r2SCAN on HSE06 geometries predicts that Zr on Hf's site next to a vacancy of O in monoclinic HfO2 [P21/c] (charge -1, spin 1/2, on the O site with 4 Hf at a mean 2.20 Å, about C1 symmetry, nucleus: O with 2 Hf at 2.00 to 2.08 Å and 1 Zr at 2.12 Å, 2.12 Å from the atom with the most spin) (remark: in a test radical the isotropic part was over 25% off the all-electron value) has an isotropic ¹⁷O hyperfine coupling a of -4.86 MHz and an axial ¹⁷O hyperfine coupling b (A∥ = a + 2b) of -3.31 MHz.

HSE06 predicts that the complex formed by a Nb dopant on a Zr site and an O vacancy defect in monoclinic ZrO$_2$ [#14] (charge +2, spin 1/2, on the O site with 3 Zr at a mean 2.09 Å, about C1 symmetry, nucleus: O with 1 Nb at 2.12 Å and 3 Zr at 2.16 to 2.30 Å, 2.12 Å from the atom with the most spin) has an isotropic ¹⁷O hyperfine coupling a of -10.2 MHz, an axial ¹⁷O hyperfine coupling b (A∥ = a + 2b) of -4.29 MHz, a quadrupole coupling eQVzz/h of ¹⁷O of -0.58 MHz, a field-gradient asymmetry η of 0.42, a net spin on the atom (in its Voronoi cell) of 0.029 electrons and a net s spin on the atom (in its PAW sphere) of 0.001 electrons.

DD-PBE0 on HSE06 geometries predicts that the complex formed by a C dopant on an O site and an Y dopant on an Al site in α-Al$_2$O$_3$ (charge -1, spin 1/2, about C1 symmetry, nucleus: O with 4 Al at 1.85 to 2.04 Å, 2.66 Å from the atom with the most spin) has an isotropic ¹⁷O hyperfine coupling a of -21.2 MHz, an axial ¹⁷O hyperfine coupling b (A∥ = a + 2b) of -5.74 MHz, a quadrupole coupling eQVzz/h of ¹⁷O of 2.95 MHz and a net spin on the atom (in its Voronoi cell) of 0.036 electrons.